Hf-for-Mo substitution in amorphous MoN, site average by PBEsol on r2SCAN geometries (remark: not checked against measurements; a learned potential made the glass; some hops don't start from their lowest state; sites were chosen for an easy hop of the host's atom) -> barrier to hop into a neighbouring Mo vacancy 0.73 eV